r2SCAN predicts that a Zn atom (bonded to 4 O; to 5 O without the defect; 2.38 Å from the defect) at an O vacancy holding one H (charge -1; as H on metal; the missing O was bonded to 1 In, 1 Ga and 2 Zn; nearest metals Zn at 1.9 Å, Ga at 1.9 Å, In at 2.3 Å, Zn at 2.4 Å and Ga at 3.5 Å) in underdense amorphous InGaZnO4 of density 5.53 g/cm³ (remark: not checked against measurements; a learned potential made the glass; it may ionize in a larger cell; metals trap two of the electrons, and in HSE06 such forms are almost never as stable as charge +1; without the cell's charged background, about 0.2 eV higher per unit of positive charge; with the core hole its sign may differ) has a Zn 1s binding energy shift in the initial-state approximation, relative to the Zn mean in the pristine film of -0.01 eV and a Zn 1s binding energy shift without final-state effects, relative to the same atom in the absence of the defect of 0.23 eV.